r2SCAN+rVV10 gives H2O adsorbed on a full inhibitor layer of (dimethylamino)trimethylsilane (bound by SiMe3(NMe2) + H* → SiC3H9* + C2H7N; 2.0 per nm²) on β-Si3N4(0001) with 6.0 OH and 6.0 NH per nm² (1.50 nm² cell) (remark: this method missed its lab check on layers' densities and losses; the slab has a lower form) an energy change on adsorption of the intact molecule (negative if bound) of -0.44 eV.
optB88-vdW//r2SCAN+rVV10 predicts that hexafluoroacetylacetone (enol) adsorbed on bare Mo(110) (1.12 nm² cell) (remark: not checked against measurements) has an energy change on adsorption of the intact molecule (negative if bound) of -3.20 eV.
rev-vdW-DF2//r2SCAN+rVV10 gives H2 adsorbed on a full inhibitor layer of aniline (bound by aniline → C6H6N* + ½ H2; 2.0 per nm²) on bare W(110) slab (1.48 nm² periodic slab model) (remark: r2SCAN+rVV10 missed its lab check on layers' densities and losses; includes a rearrangement of the surface; the adsorbed molecule has a nearly broken bond) an energy change on adsorption of the intact molecule (negative if bound) of -0.24 eV.
rev-vdW-DF2//r2SCAN+rVV10 predicts that (2,4-dimethylpentadienyl)(ethylcyclopentadienyl)ruthenium adsorbed on a full inhibitor layer of aniline (bound by aniline → C6H6N* + ½ H2; 4.5 per nm²) on clean TiN(100) surface (1.78 nm² periodic slab model) (remark: not checked against measurements; its electronic state is in doubt) has an energy change on adsorption of the intact molecule (negative if bound) of -0.48 eV.
optB88-vdW//r2SCAN+rVV10 predicts that H2O adsorbed on a full inhibitor layer of 3-hexyne (bound by hexyne + H* → C6H11*; 2.8 per nm²) on Cu2O(100) with 5.6 bridging OH per nm² (a model of copper's native oxide) (1.43 nm² cell) (remark: r2SCAN+rVV10 missed its lab check on layers' densities and losses) has an energy change on adsorption of the intact molecule (negative if bound) of -0.53 eV.
rev-vdW-DF2//r2SCAN+rVV10 gives tricarbonyl(trimethylenemethane)ruthenium adsorbed on a full inhibitor layer of methanesulfonic acid (bound by MeSO3H + OH* → CH3SO3* + H2O; 3.4 per nm²) on amorphous SiO2 with 4.1×10¹⁴ OH/cm² (1.45 nm² periodic slab model) (remark: not checked against measurements; one patch of a glass that a learned potential made; the slab has a lower form) an energy change on adsorption of the intact molecule (negative if bound) of -0.54 eV.
r2SCAN+rVV10 gives tetrakis(dimethylamido)hafnium adsorbed on a full inhibitor layer of methanethiol (bound by MeSH → CH3S* + ½ H2; 6.1 per nm²) on bare Cu(111) slab (1.48 nm² periodic slab model) (remark: not checked against measurements) an energy change on adsorption of the intact molecule (negative if bound) of -0.67 eV.
rev-vdW-DF2//r2SCAN+rVV10 gives methoxo(methyl)bis(methylcyclopentadienyl)hafnium adsorbed on a full inhibitor layer of butanethiol (bound by BuSH + OH* → C4H9S* + H2O; 3.3 per nm²) on amorphous HfO2 with 6.7×10¹⁴ OH/cm² (1.19 nm² periodic slab model) (remark: not checked against measurements; one patch of a glass that a learned potential made) an energy change on adsorption of the intact molecule (negative if bound) of -0.92 eV.